Simulation summary

* PbCdSnTe3 (Imm2): r²SCAN formation energy from the elements -0.38 eV/atom
* MgHg2SSe2 (Immm): PET-MAD-S 1.6 (machine-learned potential) formation energy from the elements -0.54 eV/atom
* ordered Ge0.75Sn0.25Te (I-42m): LDA formation energy from the elements 0.17 eV/atom
* Cu6SiO8 (F-43m): PBEsol formation energy from the elements -0.55 eV/atom
* Sr2GeS4 (P21/m): PET-MAD-S 1.6 (machine-learned potential) formation energy from the elements -1.68 eV/atom
* Sr3Si5 (P-62m): mBEEF formation energy from the elements -0.36 eV/atom
* HgPb3Sn2Te6 (C2/m): PET-OMAD-S (machine-learned potential) formation energy from the elements -0.29 eV/atom
* SnSc2Se4 (R-3m): HSE06 (remark: doubtful: it includes the strain energy of another functional's geometry) formation energy from the elements -1.42 eV/atom
* Mg3BeN2O (P4/mmm): r²SCAN formation energy from the elements -1.49 eV/atom
* Nb4InGeN2 (P-6m2): r²SCAN formation energy from the elements -0.71 eV/atom
* ordered Mg0.8Zn0.2S (I-4m2): SevenNet-0 (machine-learned potential) formation energy from the elements -1.29 eV/atom
* Pb3HgS3Te (Pmm2): optB86b-vdW (remark: doubtful: it includes the strain energy of another functional's geometry) formation energy from the elements -0.43 eV/atom